Relaxed structures from a DFT study of these cases:
- the reaction Zr(SCH3)3* + F* + CH3SH(g) → Zr(SCH3)4* + HF(g) at a top Zr atom (originally bonded to 6 F; already out on the surface, 6.4 Å from its lattice site) on fluorinated monoclinic ZrO2(-111), with 18.0 F per nm²
- the reaction Zr(SCH3)4* → Zr vacancy + Zr(SCH3)4(g) at a top Zr atom (originally bonded to 6 F; already out on the surface, 6.4 Å from its lattice site) on fluorinated monoclinic ZrO2(-111), with 18.0 F per nm²
- the reaction Zr* + 4 F* → Zr vacancy + ZrF4(g) at a top Zr atom (originally bonded to 6 F; already out on the surface, 6.4 Å from its lattice site) on fluorinated monoclinic ZrO2(-111), with 18.0 F per nm²
- the reaction Zr* + 4 F* + 4 CH3SH(g) → Zr vacancy + Zr(SCH3)4(g) + 4 HF(g) at a top Zr atom (originally bonded to 6 F; already out on the surface, 6.4 Å from its lattice site) on fluorinated monoclinic ZrO2(-111), with 18.0 F per nm²
- a top Zr atom (originally bonded to 6 F; already out on the surface, 6.4 Å from its lattice site) carrying 3 SCH3 (the surface has 3 F fewer) on fluorinated monoclinic ZrO2(-111), with 18.0 F per nm²
- a top Zr atom (originally bonded to 6 F; already out on the surface, 6.4 Å from its lattice site) carrying 4 SCH3 (the surface has 4 F fewer) on fluorinated monoclinic ZrO2(-111), with 18.0 F per nm²

They can include metastable forms and reference structures, such as a clean host or a free molecule. Learned potentials proposed many of the starting structures, and made any amorphous part.

A slab (4 C, 44 F, 12 H, 48 O, 4 S and 36 Zr atoms), relaxed in r2SCAN+rVV10 with the first 48 atoms held:
148
Lattice="11.9703 0 0 -4.9808 11.1149 0 0 0 30" pbc="T T F"
F 9.416 1.998 6.005
F 3.769 5.708 6.004
F -1.879 9.416 6
F 6.556 1.361 6.582
F 0.907 5.067 6.582
F 7.224 8.771 6.582
F 2.499 2.951 6.812
F 8.819 6.657 6.812
F 3.168 10.36 6.813
F -0.054 2.424 6.918
F 6.268 6.127 6.92
F 0.618 9.832 6.919
F 1.662 0.015 7.116
F 7.983 3.722 7.116
F 2.332 7.427 7.116
F 10.669 0.321 7.457
F 5.018 4.027 7.457
F -0.633 7.733 7.457
Zr 9.733 2.516 7.792
Zr 4.082 6.221 7.793
Zr -1.568 9.925 7.79
O 4.276 0.652 7.855
O -1.375 4.358 7.854
O 4.945 8.062 7.856
Zr 6.382 0.217 8.083
Zr 0.73 3.923 8.081
Zr 7.05 7.628 8.082
Zr 3.832 2.529 8.253
Zr -1.818 6.235 8.253
Zr 4.502 9.94 8.254
F 8.421 0.907 8.529
F 2.77 4.612 8.528
F -2.88 8.319 8.529
Zr 0.496 0.382 8.725
Zr 6.815 4.087 8.724
Zr 1.165 7.793 8.724
F 1.828 2.098 8.913
F 8.149 5.802 8.914
F 2.499 9.507 8.915
O 5.924 2.207 8.965
O 0.273 5.912 8.964
O 6.593 9.617 8.966
O -0.662 2.122 9.224
O 5.658 5.827 9.225
O 0.008 9.533 9.225
O 8.57 3.279 9.473
O 2.92 6.984 9.473
O -2.73 10.69 9.473
O 3.852 2.974 10.193
O -1.816 6.654 10.213
O 4.533 10.388 10.196
O 6.677 0.238 10.533
O 1 3.951 10.525
O 7.349 7.625 10.597
O 0.224 0.301 10.829
O 6.554 4.007 10.83
O 0.9 7.712 10.834
Zr 5.557 2.016 11.132
O 4.243 0.464 11.237
Zr -0.132 5.75 11.151
Zr 6.238 9.433 11.162
Zr -0.265 2.361 11.29
O -1.404 4.148 11.327
O 4.92 7.862 11.269
Zr 0.382 9.783 11.337
Zr 6.053 6.063 11.401
Zr 8.609 3.555 11.499
Zr 2.984 7.268 11.495
O 9.756 1.748 11.628
O 4.075 5.441 11.631
O -1.57 9.154 11.598
Zr -2.691 10.988 11.55
Zr 8.469 0.154 11.763
Zr 2.787 3.826 11.765
Zr -2.843 7.566 11.838
O 1.726 1.929 12.079
O 2.463 9.308 12.051
O 8.108 5.556 12.15
O 7.347 1.989 12.346
O 1.672 5.692 12.353
O -3.964 9.414 12.382
O 4.476 2.877 12.658
O -1.142 6.581 12.718
O 5.162 10.279 12.687
F -0.212 2.741 13.392
O 6.07 6.462 13.45
O 0.484 10.209 13.376
O 2.713 0.128 13.639
F 8.897 3.683 13.675
O 3.284 7.442 13.661
O 8.114 0.026 13.907
O 2.455 3.753 13.93
O -3.239 7.449 13.944
F 0.786 7.634 14.071
Zr 2.157 9.286 14.142
O 6.49 3.866 14.247
O 0.168 0.165 14.314
Zr 1.429 1.763 14.324
Zr 7.74 5.497 14.283
Zr 2.125 5.78 14.432
Zr 7.56 2.037 14.598
Zr 4.572 3.37 14.649
F 6.248 8.859 14.645
Zr -3.553 9.506 14.638
O 5.639 1.451 14.711
Zr 5.224 10.865 14.723
Zr -1.202 7.09 14.788
O -1.497 9.075 14.844
F 9.709 1.701 14.887
F 0.215 5.336 14.886
O 4.07 5.329 15.099
Zr -0.683 10.965 15.067
Zr 4.903 7.186 15.172
F 3.292 1.876 15.424
F -2.415 5.552 15.355
F 3.925 9.221 15.359
F 1.062 9.816 15.775
F 6.721 6.311 15.853
F 2.411 7.097 15.947
F 0.784 2.534 15.956
F -2.789 10.976 15.966
F 7.562 0.854 16.348
F -3.826 8.63 16.319
H -1.536 3.628 16.536
F -0.534 7.171 16.579
F 5.646 10.754 16.591
F 5.137 3.209 16.661
S 8.035 3.644 16.705
F 4.879 7.493 17.043
C 9.726 3.28 17.283
H 9.845 2.212 17.449
S 4.602 0.132 17.692
H 2.888 1.85 17.932
Zr 6.453 1.942 17.972
H 9.864 3.819 18.218
H 2.343 9.983 18.211
H 6.019 5.387 18.327
H 4.094 10.316 18.272
H 2.31 0.223 18.366
C 3.138 0.923 18.444
H 4.32 4.893 18.487
C 3.171 10.296 18.846
C 5.263 5.017 19.014
H 3.376 1.123 19.485
S 7.867 0.838 19.582
H 3.266 9.593 19.672
S 5.79 3.43 19.754
H 5.136 5.729 19.826

A slab (4 C, 44 F, 12 H, 48 O, 4 S and 36 Zr atoms), relaxed in r2SCAN+rVV10 with the first 48 atoms held:
148
Lattice="11.9703 0 0 -4.9808 11.1149 0 0 0 30" pbc="T T F"
F 9.416 1.998 6.005
F 3.769 5.708 6.004
F -1.879 9.416 6
F 6.556 1.361 6.582
F 0.907 5.067 6.582
F 7.224 8.771 6.582
F 2.499 2.951 6.812
F 8.819 6.657 6.812
F 3.168 10.36 6.813
F -0.054 2.424 6.918
F 6.268 6.127 6.92
F 0.618 9.832 6.919
F 1.662 0.015 7.116
F 7.983 3.722 7.116
F 2.332 7.427 7.116
F 10.669 0.321 7.457
F 5.018 4.027 7.457
F -0.633 7.733 7.457
Zr 9.733 2.516 7.792
Zr 4.082 6.221 7.793
Zr -1.568 9.925 7.79
O 4.276 0.652 7.855
O -1.375 4.358 7.854
O 4.945 8.062 7.856
Zr 6.382 0.217 8.083
Zr 0.73 3.923 8.081
Zr 7.05 7.628 8.082
Zr 3.832 2.529 8.253
Zr -1.818 6.235 8.253
Zr 4.502 9.94 8.254
F 8.421 0.907 8.529
F 2.77 4.612 8.528
F -2.88 8.319 8.529
Zr 0.496 0.382 8.725
Zr 6.815 4.087 8.724
Zr 1.165 7.793 8.724
F 1.828 2.098 8.913
F 8.149 5.802 8.914
F 2.499 9.507 8.915
O 5.924 2.207 8.965
O 0.273 5.912 8.964
O 6.593 9.617 8.966
O -0.662 2.122 9.224
O 5.658 5.827 9.225
O 0.008 9.533 9.225
O 8.57 3.279 9.473
O 2.92 6.984 9.473
O -2.73 10.69 9.473
O 3.854 2.976 10.196
O -1.815 6.656 10.21
O 4.532 10.389 10.197
O 6.68 0.244 10.536
O 1.002 3.947 10.53
O 7.347 7.626 10.588
O 0.224 0.301 10.828
O 6.555 4.006 10.83
O 0.899 7.712 10.833
Zr 5.557 2.019 11.141
O 4.241 0.462 11.228
Zr -0.132 5.747 11.15
Zr 6.237 9.435 11.16
Zr -0.262 2.361 11.289
O -1.405 4.146 11.325
O 4.918 7.864 11.268
Zr 0.383 9.787 11.336
Zr 6.052 6.064 11.386
Zr 8.61 3.549 11.5
Zr 2.982 7.27 11.493
O 9.755 1.749 11.624
O 4.077 5.442 11.63
O -1.565 9.152 11.605
Zr -2.69 10.986 11.551
Zr 8.468 0.159 11.768
Zr 2.797 3.82 11.775
Zr -2.842 7.569 11.831
O 2.456 9.313 12.047
O 1.731 1.922 12.08
O 8.109 5.556 12.141
O 1.673 5.693 12.343
O 7.344 1.996 12.366
O -3.963 9.412 12.376
O 4.484 2.861 12.673
O -1.151 6.572 12.716
O 5.159 10.275 12.688
F -0.208 2.744 13.385
O 6.081 6.462 13.433
O 0.487 10.241 13.379
O 2.717 0.112 13.642
F 8.889 3.694 13.684
O 3.269 7.46 13.663
O 8.115 0.024 13.91
O 2.442 3.749 13.934
O -3.228 7.455 13.94
F 0.768 7.644 14.045
Zr 2.158 9.289 14.136
O 0.171 0.163 14.304
Zr 1.432 1.761 14.319
O 6.5 3.867 14.335
Zr 7.747 5.507 14.263
Zr 2.104 5.788 14.42
Zr 7.576 2.032 14.642
F 6.265 8.859 14.64
Zr -3.543 9.513 14.645
Zr 4.568 3.394 14.687
Zr 5.229 10.861 14.722
O 5.667 1.459 14.812
F 9.735 1.703 14.846
Zr -1.211 7.081 14.787
F 0.186 5.331 14.862
O -1.482 9.073 14.879
O 4.053 5.363 15.012
Zr 4.922 7.185 15.145
Zr -0.671 10.967 15.076
F 3.3 1.861 15.399
F -2.444 5.554 15.381
F 3.936 9.205 15.352
F 6.745 6.32 15.834
F 1.042 9.77 15.769
F 0.78 2.533 15.947
F 2.328 7.066 15.956
F -2.794 10.972 15.975
F -3.807 8.619 16.32
F 7.702 0.745 16.366
H -1.477 3.486 16.558
F -0.549 7.14 16.588
F 5.672 10.744 16.583
S 8.096 3.523 16.793
F 4.833 7.397 17.021
C 9.8 3.11 17.308
S 5.005 3.55 17.27
H 9.933 2.035 17.423
H 2.641 9.458 17.622
S 4.548 0.294 17.729
H 2.776 2.633 17.706
H 2.823 4.424 17.755
C 3.345 3.504 18.022
H 0.366 9.117 18.003
Zr 6.721 1.621 18.123
H -1.392 9.28 18.232
H 4.314 9.656 18.182
H 9.969 3.61 18.259
C -0.42 9.727 18.438
C 3.278 9.567 18.496
H 3.481 3.481 19.102
H 3.169 8.688 19.128
H -0.27 9.828 19.509
S 2.825 11.03 19.479
F 6.635 2.583 19.752

A slab (4 C, 44 F, 12 H, 48 O, 4 S and 36 Zr atoms), relaxed in r2SCAN+rVV10 with the first 48 atoms held:
148
Lattice="11.9703 0 0 -4.9808 11.1149 0 0 0 30" pbc="T T F"
F 9.416 1.998 6.005
F 3.769 5.708 6.004
F -1.879 9.416 6
F 6.556 1.361 6.582
F 0.907 5.067 6.582
F 7.224 8.771 6.582
F 2.499 2.951 6.812
F 8.819 6.657 6.812
F 3.168 10.36 6.813
F -0.054 2.424 6.918
F 6.268 6.127 6.92
F 0.618 9.832 6.919
F 1.662 0.015 7.116
F 7.983 3.722 7.116
F 2.332 7.427 7.116
F 10.669 0.321 7.457
F 5.018 4.027 7.457
F -0.633 7.733 7.457
Zr 9.733 2.516 7.792
Zr 4.082 6.221 7.793
Zr -1.568 9.925 7.79
O 4.276 0.652 7.855
O -1.375 4.358 7.854
O 4.945 8.062 7.856
Zr 6.382 0.217 8.083
Zr 0.73 3.923 8.081
Zr 7.05 7.628 8.082
Zr 3.832 2.529 8.253
Zr -1.818 6.235 8.253
Zr 4.502 9.94 8.254
F 8.421 0.907 8.529
F 2.77 4.612 8.528
F -2.88 8.319 8.529
Zr 0.496 0.382 8.725
Zr 6.815 4.087 8.724
Zr 1.165 7.793 8.724
F 1.828 2.098 8.913
F 8.149 5.802 8.914
F 2.499 9.507 8.915
O 5.924 2.207 8.965
O 0.273 5.912 8.964
O 6.593 9.617 8.966
O -0.662 2.122 9.224
O 5.658 5.827 9.225
O 0.008 9.533 9.225
O 8.57 3.279 9.473
O 2.92 6.984 9.473
O -2.73 10.69 9.473
O 3.852 2.974 10.192
O -1.817 6.653 10.213
O 4.533 10.387 10.196
O 6.677 0.238 10.533
O 1 3.951 10.524
O 7.349 7.624 10.598
O 0.224 0.301 10.829
O 6.554 4.008 10.83
O 0.9 7.711 10.834
Zr 5.557 2.016 11.132
O 4.242 0.464 11.238
Zr -0.132 5.75 11.151
Zr 6.238 9.433 11.162
Zr -0.266 2.361 11.289
O -1.404 4.148 11.328
O 4.92 7.862 11.27
Zr 0.382 9.783 11.337
Zr 6.053 6.063 11.402
Zr 8.608 3.554 11.499
Zr 2.984 7.268 11.495
O 9.756 1.748 11.627
O 4.075 5.441 11.63
O -1.571 9.154 11.597
Zr -2.691 10.987 11.551
Zr 8.47 0.154 11.764
Zr 2.787 3.826 11.763
Zr -2.844 7.566 11.838
O 1.725 1.929 12.079
O 2.464 9.307 12.05
O 8.108 5.555 12.152
O 7.347 1.989 12.345
O 1.672 5.691 12.353
O -3.964 9.414 12.383
O 4.476 2.88 12.656
O -1.141 6.581 12.718
O 5.163 10.28 12.688
F -0.215 2.738 13.392
O 0.482 10.205 13.376
O 6.069 6.461 13.451
O 2.711 0.129 13.64
F 8.897 3.681 13.677
O 3.284 7.441 13.662
O 8.114 0.025 13.907
O 2.454 3.751 13.93
O -3.24 7.448 13.944
F 0.788 7.631 14.073
Zr 2.157 9.286 14.14
O 6.49 3.865 14.248
O 0.169 0.164 14.32
Zr 1.428 1.764 14.322
Zr 7.74 5.496 14.284
Zr 2.125 5.779 14.433
Zr 7.558 2.037 14.599
Zr 4.571 3.367 14.648
F 6.247 8.857 14.646
Zr -3.553 9.505 14.64
O 5.636 1.448 14.7
Zr 5.224 10.863 14.725
Zr -1.202 7.09 14.787
O -1.497 9.074 14.84
F 9.705 1.699 14.894
F 0.215 5.334 14.886
O 4.07 5.327 15.099
Zr -0.683 10.964 15.07
Zr 4.901 7.184 15.174
F 3.291 1.875 15.425
F -2.415 5.553 15.356
F 3.923 9.22 15.36
F 1.061 9.815 15.775
F 6.72 6.31 15.853
F 2.417 7.092 15.949
F 0.785 2.533 15.956
F -2.781 10.969 15.97
F 7.551 0.857 16.347
F -3.826 8.628 16.32
H -1.533 3.642 16.549
F -0.53 7.174 16.577
F 5.642 10.75 16.594
F 5.144 3.202 16.657
S 8.037 3.644 16.709
F 4.88 7.492 17.045
C 9.727 3.274 17.285
H 9.85 2.203 17.423
S 4.604 0.14 17.693
H 2.884 1.851 17.928
Zr 6.458 1.944 17.982
H 9.86 3.787 18.235
H 2.36 9.995 18.16
H 4.114 10.264 18.327
H 2.312 0.225 18.369
C 3.137 0.928 18.443
H 4.372 4.895 18.428
H 6.069 5.421 18.368
C 3.158 10.274 18.846
C 5.282 5.029 19.008
H 3.374 1.134 19.484
S 7.877 0.822 19.574
H 3.178 9.564 19.67
S 5.801 3.443 19.757
H 5.098 5.728 19.821

A molecule (4 C, 12 H, 4 S and 1 Zr atoms), relaxed in r2SCAN+rVV10:
21
pbc="F F F"
Zr -0.179 -0.068 0.155
S -0.519 1.167 -1.919
C -0.05 -0.048 -3.208
H -0.405 -1.045 -2.961
H 1.032 -0.064 -3.328
H -0.511 0.275 -4.139
S 1.474 -1.812 -0.131
C 2.719 -0.517 -0.502
H 3.17 -0.731 -1.469
H 2.29 0.493 -0.551
H 3.48 -0.516 0.274
S -2.269 -1.173 0.669
C -1.64 -1.858 2.25
H -2.144 -1.367 3.079
H -0.562 -1.722 2.37
H -1.848 -2.926 2.261
S 0.448 1.387 1.993
C -0.903 2.463 1.385
H -1.611 2.638 2.192
H -0.49 3.401 1.024
H -1.48 2.023 0.554

A molecule (4 C, 12 H, 4 S and 1 Zr atoms), relaxed in r2SCAN+rVV10:
21
pbc="F F F"
Zr 0.621 0.223 0.618
S -1.656 -0.393 -0.079
C -1.599 -0.515 -1.904
H -2.594 -0.286 -2.281
H -1.334 -1.53 -2.196
H -0.883 0.184 -2.332
S 0.575 1.482 2.669
C -0.6 0.207 3.255
H -0.231 -0.209 4.189
H -0.712 -0.641 2.557
H -1.585 0.648 3.391
S 1.96 -1.751 1.008
C 1.448 -2.499 -0.586
H 2.336 -2.904 -1.068
H 0.724 -3.29 -0.403
H 1.007 -1.768 -1.271
S 1.753 1.461 -1.125
C 0.4 2.701 -1.109
H -0.039 2.76 -2.103
H 0.81 3.667 -0.824
H -0.403 2.452 -0.405
